Mn4BC in Pbcm, 2 + 2 superlattice by PBEsol => DOS near EF (about ±0.4 eV) 1.118 states/eV per atom
Al2 Br1 Cl1 S1 Se1 in Pm, No. 6, m/n superlattice, m = 1, n = 1 by r2SCAN+D3(BJ) => median optical excitation energy 7.891 eV
Al1 Co1 Fe1 Ga1 Ir2 Mn2 in P-4m2, No. 115, m/n superlattice, m = 2, n = 2 by PBEsol => net magnetic moment μ 0.88 Bohr magnetons per atom
Co3 Ir1 in Imm2, No. 44 by HSE06 (remark: doubtful: it includes the strain energy of another functional's geometry) => E_f -0.05 eV atom⁻¹
Mo2RuPtSi2 in Pmc21, 1 + 1 superlattice by HSE06 => DOS near EF (about ±0.4 eV) 0.501 states/eV per atom
Ba2 Cu1 O3 in Immm, No. 71 by r2SCAN => a-axis length 3.801 Å, b 4.117 Å, lattice parameter c 13.05 Å, theoretical density 6.281 g/cm³, mean nearest-neighbour distance 2.195 Å, average bond length from Ba to its 7 closest atoms 2.756 Å
Ge1 La2 Lu2 O1 Si1 in I4mm, No. 107, m/n superlattice, m = 1, n = 1 by PBEsol => mean atomic volume 22.4 A^3/atom
C1 Mg1 Mo1 Ti1 in P63mc, No. 186 by HSE12 => DOS near EF (about ±0.4 eV) 0.399 states/eV per atom
As4 Cr1 Mo1 in P-3m1, No. 164, m/n superlattice, m = 2, n = 2 by MACE-MPA-0 (machine-learned potential) (remark: doubtful: it relaxed to a cell whose proportions differ from the given one's by over 8%) => bulk modulus 94 GPa
ordered Ta0.5Nb0.5Cr2 in F-43m, No. 216 by r2SCAN => mean atomic volume 13.6 A^3/atom
CeSnO4 in P4/mmm, 1 + 1 superlattice by r2SCAN+D3(BJ)-ATM (remark: doubtful) => harmonic average of the effective mass of holes over crystal directions 1.385 m_0
Al2 Co1 Pt2 in Imm2, No. 44 by EAM (force field) => mean atomic volume 14.5 A^3/atom